Calculated properties

| Compound | Symmetry | System | Functional | Remark | Result |
|---|---|---|---|---|---|
| amorphous ternary oxide containing indium and gallium in a mole ratio of 2 to 1 | - | O atom (bonded to 4 In at 2.13 to 2.45 Å), pristine, quenched model 7 | LAK on r²SCAN geometries | such values missed their lab check; a learned potential made the glass | ¹⁷O C_Q 1.44 MHz |
| amorphous SiO2 surface with 4.1 fluorine atoms per square nanometer | - | etch step (*O)2SiF2 + FNO(g) → (*O)SiF3 + *ONO (FNO breaking the Si-O back bond; once the site has reacted with 1 HF), attack on the 1.60 Å bond of the Si with pre-reaction bonds to F (1.56, 1.57 Å) and O (1.60, 1.60 Å), in a cell of 1.45 nm² | r²SCAN+rVV10 | one patch of a glass that a learned potential made; one site of one small amorphous model; the surface is metastable, as it has a lower form | interatomic distance between the newly bonded Si and F atoms in the product 1.56 Å; O-N distance in the product between the atoms that were meant to bond 1.74 Å |
| B on the Si site at the (103)[010] symmetric tilt grain boundary in C11b WSi2 | - | 1 solute atom per 1.00 nm² | r2SCAN | not checked against measurements | E(solute at its most stable site on either fracture surface) − E(solute substituted in bulk WSi2) -0.55 eV |
| magnesia (MgO) | Fm-3m, #225 | substitutional Co impurity at the Mg site (Co_Mg), charge +2, spin 1/2, about D3d symmetry, nucleus: O with 6 Mg at 2.09 to 2.12 Å, 3.62 Å from the atom with the most spin, mean of 2 alike | DD-PBE0 on HSE06 geometries | - | isotropic hyperfine parameter a for ¹⁷O -1.26 MHz; ¹⁷O dipolar hyperfine coupling T (A∥ = a_iso + 2T) -0.52 MHz; ¹⁷O NQCC -0.07 MHz; atomic spin population (Voronoi partitioning) 0.002 electrons |
| diamond cubic silicon | Fd-3m, #227 | Au on a lattice site paired with an interstitial vanadium atom, charge +2, spin 1, about C2v symmetry, nucleus: V with 9 Si at 2.45 to 2.77 Å and 1 Au at 2.75 Å, part of the defect and with the most spin | PBEsol on HSE06 geometries | not checked against measurements | CQ(⁵¹V) 3.07 MHz |
| Ir(111), with a quarter layer of O in fcc hollows (2×2) | - | band of the bend of CH bonded to two C, Ir and Pt (mixed with the rock of CH2 bonded to C and Ir; the 4th highest in wavenumber of 4 such; 2 modes per cell) at the reacting site after the step Pt(MeCp)Me3 → C9H15Pt* + H* (Pt(MeCp)Me3 dissociates at a C-H bond of the ring's methyl), 1.0 nm² cell | r²SCAN+rVV10 | such values missed their lab check in r2SCAN+rVV10; the product may have lower forms | position of the band's lowest-lying mode in the harmonic approximation 771 cm-1; highest harmonic frequency in the band 795 cm-1 |
| amorphous InGaZnO_x (In/Ga/Zn molar ratio 5/1/6) | - | O atom (bonded to 3 In and 1 Zn at 2.03 to 2.21 Å), pristine, quenched model 5 | LAK on r²SCAN geometries | such values missed their lab check; a learned potential made the glass | ¹⁷O C_Q -2.06 MHz |
| Si-C bond-breaking step in wet etching of low-k SiCOH (modeled by the Si(OH)3-CH3 cluster) by aqueous HF2⁻ | - | no added explicit water, 1 mol L⁻¹ etchant, associative reaction path | ωB97M-V/C-PCM//B3LYP-D4 | this method missed its lab check; B3LYP-D4 and ωB97M-V disagree, so the saddle may be misplaced; with so few waters the barrier may be far off | activation free energy at 25 °C (largest rise from the reactants or any earlier minimum) 146.0 kJ/mol; base-10 logarithm of the per-bond Eyring rate in s⁻¹ at 25 °C and an etchant concentration of 1 mol L⁻¹ -12.8 |
| gaseous BBr3(thf) | - | name: tribromo(tetrahydrofuran)boron | G0W0@ωB97X-D3(BJ)//ωB97X-D3(BJ) | - | binding energy of the occupied level numbered 13 from the HOMO, degenerate sets counted once 16.0 eV; binding energy of the occupied level numbered 14 from the HOMO, degenerate sets counted once 16.4 eV; binding energy of the occupied level numbered 15 from the HOMO, degenerate sets counted once 16.8 eV; binding energy of the occupied level numbered 16 from the HOMO, degenerate sets counted once 18.6 eV; binding energy of the occupied level numbered 17 from the HOMO, degenerate sets counted once 19.4 eV |
| gas-phase dissociative ionization e⁻ + Mg(EtCp)(OH) → Mg(OH) + EtCp⁺ + 2 e⁻ | - | - | PBE0-D3(BJ)//ωB97X-D3(BJ) | not checked against measurements; a ground state's spin is unsure | reaction threshold energy from thermochemistry at 0 K 11.13 eV |
| sapphire (aluminium oxide) | - | substitutional Mg impurity at the Al site paired with a substitutional N impurity at the O site (Mg_Al–N_O), charge +3, spin 1/2, about C1 symmetry, nucleus: Mg with 5 O at 1.89 to 2.16 Å and 1 N at 2.11 Å, part of the defect, 2.11 Å from the atom with the most spin | DD-PBE0 on HSE06 geometries | the isotropic part lacks core polarization | A_iso(²⁵Mg) 0.82 MHz; anisotropic ²⁵Mg hyperfine coupling constant b (A∥ = a + 2b) -0.68 MHz |
| amorphous InGaZnO_x (In/Ga/Zn molar ratio 1/2/1) | - | Zn atom (bonded to 4 O; 3.45 Å from the defect) at an O vacancy holding one H (charge +1; as H on metal; the missing O was bonded to 1 In and 2 Ga; nearest metals Ga at 1.6 Å, Ga at 2.8 Å, In at 2.8 Å, In at 2.9 Å and Zn at 3.2 Å) | LAK on r²SCAN geometries | such values missed their lab check; a learned potential made the glass | ⁶⁷Zn C_Q 25.5 MHz |